Computed values

LuSbI6 (space group C2) by rVV10 -> formation energy from the elements -1.21 eV/atom
Ge2Se3 (space group R-3m) by DFT (LDA) -> formation energy from the elements -0.21 eV/atom
Al3CoTa2 (space group R-3m) by DFT-r2SCAN -> formation energy from the elements -0.42 eV/atom
Sn2Ge4SiC (space group Fmm2) by optPBE-vdW -> formation energy from the elements 0.32 eV/atom
silver aluminium selenide (AgAlSe2) (space group R-3m) by DFT-PBEsol -> formation energy from the elements -0.51 eV/atom
SnSi4C5 (space group Imm2) by DFT-HSE06 -> formation energy from the elements -0.03 eV/atom
Ru3Ta (space group P63/mmc) by RPA@r2SCAN -> formation energy from the elements -0.19 eV/atom
YHfPdCu (space group F-43m) by DFT-HSE06 -> formation energy from the elements -0.43 eV/atom
CdCu2GeTe2Se2 (space group C2) by LAK (remark: doubtful: it includes the strain energy of another functional's geometry) -> formation energy from the elements -0.34 eV/atom
HgMn3S2Se2 (space group R3m) by optB86b-vdW (remark: not the ground state; doubtful: it includes the strain energy of another functional's geometry) -> formation energy from the elements -0.27 eV/atom
LaNiO3 (space group R-3c) by optB88-vdW (remark: doubtful: it includes the strain energy of another functional's geometry) -> formation energy from the elements -2.51 eV/atom
Ga3BP4 (space group Cm) by GAM -> formation energy from the elements -0.14 eV/atom